formula & symmetry & case & functional & remark & result \\
\hline
Ba2BiNbO6 & C2/m & -0.8% uniaxial strain along [001] & r2SCAN & - & average volume per atom 15.7 Å³ per atom \\
VInSbF6 & P3 & - & N12-SX & - & magnetic moment 0.33 μ_B/atom \\
SnSi$_3$Ge$_6$ & Cm & under an applied pressure of 4 GPa & PBEsol & - & lowest zone-centre optic mode frequency (negative when imaginary) 55.27 1/cm \\
BiAlNaH & P6$_3$mc & - & WC & without LO-TO splitting & top zone-centre optical mode 1601 1/cm \\